Calculated properties

With DFT-r2SCAN, we obtain for Mo solute at the Σ9(221)[1-10] STGB in fcc Rh (solute swapped for a Rh atom 0.6 Å from the plane of the boundary, one per 0.87 nm² of boundary area) (remark: this method missed its lab check) an E_seg vs. substitutional solute in bulk Rh (E_seg < 0: segregation favored) of 0.11 eV.